{"compound": "Si(100)-(2×1), with one H on each dimer atom", "system": "surface Si atom (bonded to H and 2 Si, and to Ru of the adsorbate; 0.4 Å above the adsorbate-free surface's top heavy atom) beside the adsorbed product of the step Si-H* + RuCp2 → Si-Ru(C5H5)* + CpH, coverage 0.85 per nm²", "method": "r2SCAN+rVV10", "remark": "the product may have lower forms", "length of the Si–H bond [Å]": 1.51, "smallest bond length d(Si–Si) [Å]": 2.39, "longest Si–Si bond length [Å]": 2.41, "interatomic distance of the Si-Ru bond (substrate to adsorbate) [Å]": 2.37}